Task: estimate the r2SCAN+U result for Bi6CoO8(SO4)2 [C2].
Answer: electric field gradient Vzz at Co 9.34 ×10²¹ V/m², ηQ(Co) 0.26, Co NQCC (absolute value) 94.8 MHz, highest Co NQR frequency 20.2 MHz, electric field gradient Vzz at S -2.19 ×10²¹ V/m² and ηQ(S) 0.88

Q: What does DFT (r2SCAN) give for Y4Co16B3C [P-6m2]?
A: The V/N is 12.2 A^3/atom.

Q: What does DFT (r2SCAN) give for Sr2MnNi3Ge4 [P-4m2]?
A: The distance between the nearest nickel and germanium atoms is 2.41 Å, the distance between the nearest manganese and germanium atoms is 2.50 Å and the distance between the nearest strontium and germanium atoms is 3.22 Å.

Task: estimate the DFT (r2SCAN) result for HfPdSi [Pnma].
Answer: solar absorptivity of the opaque material 46 %, T_vis of a 10 nm film 21 %, bandwidth of hyperbolic dispersion 0.00 eV and average interband ε₂ between 800 and 2500 nm 28

Q: What does r2SCAN+U give for SrHfVO5 [C2/c]?
A: The magnetic moment at the V site is 0.73 μ_B.

Q: What does r2SCAN+U+rVV10 shifted to the HSE06 gap give for KTl2MnBr6 [P-1]?
A: The n (λ = 589 nm, E at 23° to b) is 1.54, the real part of the refractive index at 589 nm with the electric field 30° off the a axis is 1.87 and the 589 nm refractive index for polarization 36° off the c-axis is 1.97.

Q: What does r2SCAN+rVV10 give for RaCaCl4 [P2/c]?
A: The mean atoms-in-molecules (AIM) charge on Ra is 1.66 e, the mean atoms-in-molecules (AIM) charge on Ca is 1.61 e and the mean atoms-in-molecules (AIM) charge on Cl is -0.82 e.

Task: estimate the hybrid DFT (HSE06) result for C8H8O14P2Sn4 [P21/c].
Answer: calculated Eg 3.67 eV